Simulation summary

Within DFT (PBEsol), In4AlN5 in R3m (-3% uniaxial strain along [1-100]) (remark: without LO-TO splitting) is found to have a highest zone-center phonon frequency of 742 cm-1.
V$_{4}$MoSc in F$\bar{4}$3m was studied in PET-OMAD-S (machine-learned potential), where its lowest optical phonon at the zone centre (negative if imaginary) equals 129.7 cm⁻¹.
Zn$_{2}$HgMgS$_{4}$ in P3m1 was studied in HSE03, where its computed band gap equals 1.8 eV.
SnGaAl$_{5}$ in P4/mmm was studied in DFT (PBEsol), where its volume equals 19 Å³/atom.